Calculated properties

[DFT-r2SCAN] Y₂C₂IBr, Cl_{Br} defect in a sheet, on 1 of 4 sublattice sites (remark: doubtful): work function φ = 4.3 eV